{"compound": "cubic MgLaCuGa", "space_group": "No. 216", "system": "V(Ga)× defect, 32-atom supercell", "method": "r2SCAN", "mean outward displacement of first-shell atoms from the defect site [Å]": -0.011, "largest displacement magnitude among host-lattice atoms [Å]": 0.095}
{"compound": "tetragonal Sr₂Ir₃CuGa₄", "space_group": "No. 115", "method": "PBEsol", "density of electronic states g(E) within roughly 0.4 eV on either side of the Fermi level [states/eV per atom]": 0.454}